Simulation summary

According to DFT-PBEsol, RbTl₂Bi in I4/mmm (ε_biaxial = -0.8%, strain plane (001)) has a DOS within ~0.4 eV of EF of 0.230 states/eV per atom.
At the r2SCAN+rVV10 level, Ge₃SSeTe in P3m1 shows a calculated bandgap energy of 0.59 eV.
At the DFT-PBE level, Ti₄CN in C2/m shows a heat of formation of -1.00 eV per atom.
According to PBE+D3(BJ), a sheet of 10H-lead iodide (3L) has a cleavage energy Ecl of 0.20 J m-2.
At the DFT (LDA) level, HfVPt5NiSi8 in Pm (remark: doubtful: it includes the strain energy of another functional's geometry) shows a heat of formation of -0.57 eV per atom.
At the PET-OMat-S (machine-learned potential) level, a Ta₂NbC₃(101̄1) slab in P6̄2m (d_slab = 5.0 Å) shows a surface formation energy of 2.22 J m-2.
At the DFT (r2SCAN) level, Al substituting for Si (site 1 of 8) in ordered Ta₀.₅Nb₀.₅Si₂ in P2 (doped with 8.33% aluminum) shows a DOS within ~0.4 eV of EF of 0.274 states/eV per atom.
According to WC, a (0001) film of Ti₃Pb (t ≈ 10 Å, outermost Pb atoms replaced with Al) has a calculated bandgap energy of 0.00 eV.
At the PET-OMat-S (machine-learned potential) level, As substituting for Se in TaMoS2Se2 in P-6m2 (1 in 8) (remark: doubtful: it includes the strain energy of another functional's geometry) shows an energy of substitution of 1.25 eV.
At the DFT-PBE level, NaLi₃C₂O₆ in C2/m shows a mean nearest-neighbour (NN) distance of sodium for a coordination number of 6 of 2.357 Å and a mean nearest-neighbour (NN) distance of lithium for a coordination number of 6 of 2.282 Å.
At the DFT-PBEsol level, a neutral O-site vacancy (site 2 of 8) in HfSnO₄ in Cm (supercell size: 36 atoms, reference: pure elements) (remark: doubtful) shows a defect formation enthalpy ΔHf of 6.32 eV.
According to DFT (r2SCAN), PtSeTe in P3m1 (remark: doubtful: it includes the strain energy of another functional's geometry) has a heat of formation of -0.41 eV per atom.
According to DFT-PBEsol, the (001) surface of TiB in Pnma (6.8 Å film) has a surface formation energy of 3.41 J m-2.
At the DFT-PBE level, ordered In₁.₅Al₀.₅O₃ in Cm (remark: doubtful: it includes the strain energy of another functional's geometry) shows a heat of formation of -1.87 eV per atom.
At the DFT (LDA) level, the (100) surface of SnO2 in P42/nmc (7.2 Å film) (remark: doubtful: it includes the strain energy of another functional's geometry) shows a surface formation energy of 1.26 J m-2.
At the DFT (LDA) level, a SnSi₅(100) slab in I4̄m2 (film thickness: 4.0 Å, termination: H) shows a calculated bandgap energy of 1.45 eV.